Calculated properties

Q: What does BEEF-vdW give for MgAg6Bi [P-6m2]?
A: The electronic density of states near the Fermi level (within about 0.4 eV) is 0.318 states/eV per atom.

Task: estimate the r2SCAN+D3(BJ) result for W3ReSSe7 [P1] (remark: doubtful: the cell's symmetry or starting geometry may have kept it from a lower structure).
Answer: electronic density of states near the Fermi level (within about 0.4 eV) 0.201 states/eV per atom

Q: What does r²SCAN give for monoclinic InBa2Te4 [P21/m, monoclinic]?
A: The electronic density of states near the Fermi level (within about 0.4 eV) is 0.075 states/eV per atom.

Q: What does LDA give for manganese on the titanium site (Mn_Ti) (12-fold site) in tetragonal Ti5Te4 [I4/m, tetragonal] (x_Mn = 20%)?
A: The electronic density of states near the Fermi level (within about 0.4 eV) is 0.781 states/eV per atom, the spin polarization near the Fermi level is 10.97 %, the total magnetic moment per cell is 1.384 μB and the highest spin moment of any atom is 1.712 μB.

Task: estimate the GGA-PBEsol result for tetragonal Ga4Ni3CoY2 [P-4m2, tetragonal].
Answer: electronic density of states near the Fermi level (within about 0.4 eV) 0.684 states/eV per atom

Q: What does HSE give for a neutral In-on-Sb antisite (next to 3 B) in InB4Sb5 [Cm] (30-atom cell)?
A: The electronic density of states near the Fermi level (within about 0.4 eV) is 0.114 states/eV per atom.

Task: estimate the r2SCAN+SOC result for a neutral silicon vacancy (V_Si) (site 1 of 5) in monoclinic Ti6Zr2Si7Ge [Cm, monoclinic] (calculated in a cell of 32 atoms).
Answer: electronic density of states near the Fermi level (within about 0.4 eV) 0.498 states/eV per atom

Task: estimate the GGA-PBEsol result for neutral interstitial lithium (Li_i) in monoclinic HgLi2HF6 [C2/m, monoclinic] (calculated in a cell of 30 atoms).
Answer: electronic density of states near the Fermi level (within about 0.4 eV) 0.207 states/eV per atom

Task: estimate the r²SCAN result for triclinic Sn3Pt2Y2 [P-1, triclinic].
Answer: electronic density of states near the Fermi level (within about 0.4 eV) 0.473 states/eV per atom

Task: estimate the r²SCAN result for MnRh2In [Fm-3m] (remark: not the ground state).
Answer: electronic density of states near the Fermi level (within about 0.4 eV) 0.540 states/eV per atom, spin polarization near the Fermi level 36.62 % and highest spin moment of any atom 4.067 μB

Task: estimate the rev-vdW-DF2 result for Pb substituting for Ga (site 1 of 3) in La2Pt3InGa4 [C222] (1 in 12).
Answer: electronic density of states near the Fermi level (within about 0.4 eV) 0.521 states/eV per atom

Task: estimate the r²SCAN result for a neutral nickel vacancy (V_Ni) (next to 8 Ni and 4 Sn) in tetragonal SnInNi6 [P4/mmm, tetragonal] (calculated in a cell of 32 atoms).
Answer: electronic density of states near the Fermi level (within about 0.4 eV) 0.769 states/eV per atom, spin polarization near the Fermi level -35.80 % and highest spin moment of any atom 0.299 μB

Q: What does optB88-vdW give for arsenic on the selenium site (As_Se) (site 1 of 4) in monoclinic TaZr2TiSe8 [C2/m, monoclinic] (site fraction 1/16)?
A: The electronic density of states near the Fermi level (within about 0.4 eV) is 0.359 states/eV per atom.

Task: estimate the r2SCAN+SOC result for zirconium on the lanthanum site (Zr_La) in tetragonal GaPd2LaMg [I-4m2, tetragonal] (site fraction 1/5).
Answer: electronic density of states near the Fermi level (within about 0.4 eV) 0.540 states/eV per atom

Task: estimate the HSE result for gallium on the copper site (Ga_Cu) in L11 CuPt (site fraction 1/16).
Answer: electronic density of states near the Fermi level (within about 0.4 eV) 0.350 states/eV per atom

Task: estimate the r²SCAN result for Si substituting for Ge in MgLu2Ge2 [P4/mbm] (1 in 12).
Answer: electronic density of states near the Fermi level (within about 0.4 eV) 0.252 states/eV per atom

Task: estimate the HSE12s result for cubic W2NbTa [Fm-3m, cubic].
Answer: electronic density of states near the Fermi level (within about 0.4 eV) 0.694 states/eV per atom

Q: What does SCAN+rVV10 give for Zr substituting for Ta in TaNb2Mo3 [Cmm2] (1 in 4)?
A: The electronic density of states near the Fermi level (within about 0.4 eV) is 0.749 states/eV per atom.

Q: What does MS1 give for Ba7Bi3O2 [I4/mmm]?
A: The electronic density of states near the Fermi level (within about 0.4 eV) is 0.449 states/eV per atom.

Q: What does GGA-PBEsol give for the neutral oxygen interstitial (O_i) in monoclinic Pt8Y2P [Cm, monoclinic] (calculated in a cell of 33 atoms)?
A: The electronic density of states near the Fermi level (within about 0.4 eV) is 0.437 states/eV per atom.

Task: estimate the mBEEF result for In3Al5P6Sb2 [Cm].
Answer: electronic density of states near the Fermi level (within about 0.4 eV) 0.070 states/eV per atom

Task: estimate the v2-sregTM result for Ta6NbMo [Cmmm].
Answer: electronic density of states near the Fermi level (within about 0.4 eV) 1.247 states/eV per atom

Task: estimate the HSE12s result for a neutral Sc-on-Ag antisite (next to 11 Ag and 1 Sc) in ScAg8 [I4/mmm] (27-atom cell).
Answer: electronic density of states near the Fermi level (within about 0.4 eV) 0.421 states/eV per atom

Q: What does GGA-PBEsol give for a neutral calcium vacancy (V_Ca) in tetragonal AlGa4Ag3Ca2 [P-4m2, tetragonal] (calculated in a cell of 30 atoms)?
A: The electronic density of states near the Fermi level (within about 0.4 eV) is 0.449 states/eV per atom.

Task: estimate the WC result for orthorhombic Ti2HfN [Cmmm, orthorhombic].
Answer: electronic density of states near the Fermi level (within about 0.4 eV) 0.553 states/eV per atom

Q: What does r²SCAN give for tetragonal Cr2W4NbZrN4 [I4mm, tetragonal]?
A: The electronic density of states near the Fermi level (within about 0.4 eV) is 0.340 states/eV per atom and the formation energy referenced to the P4mm phases of NbW2CrN2 and ZrW2CrN2 is 0.599 meV atom⁻¹.

Task: estimate the HSE result for beryllium on the silicon site (Be_Si) in gupeiite (Fe3Si) (site fraction 1/8).
Answer: electronic density of states near the Fermi level (within about 0.4 eV) 0.455 states/eV per atom, spin polarization near the Fermi level -47.97 % and highest spin moment of any atom 3.041 μB

Q: What does PBEsol+D3(BJ) give for arsenic on the germanium site (As_Ge) in rhombohedral Cu5Ge [R32, rhombohedral] (site fraction 1/4)?
A: The electronic density of states near the Fermi level (within about 0.4 eV) is 0.286 states/eV per atom.

Q: What does r²SCAN give for La3NiIn5 [P31m]?
A: The electronic density of states near the Fermi level (within about 0.4 eV) is 0.501 states/eV per atom.

Q: What does HISS give for a neutral lanthanum vacancy (V_La) in trigonal In4Co2La3 [P3, trigonal] (calculated in a cell of 27 atoms)?
A: The electronic density of states near the Fermi level (within about 0.4 eV) is 0.301 states/eV per atom, the spin polarization near the Fermi level is -6.94 %, the total magnetic moment per cell is 7.943 μB and the highest spin moment of any atom is 2.009 μB.

Task: estimate the rev-vdW-DF2 result for a neutral Ta-on-W antisite in Ta2V3W [R-3m] (24-atom cell).
Answer: electronic density of states near the Fermi level (within about 0.4 eV) 0.904 states/eV per atom

Q: What does r2SCAN+SOC give for a neutral platinum vacancy (V_Pt) in cubic SnPtTi6 [Pm-3, cubic] (calculated in a cell of 32 atoms)?
A: The electronic density of states near the Fermi level (within about 0.4 eV) is 1.136 states/eV per atom.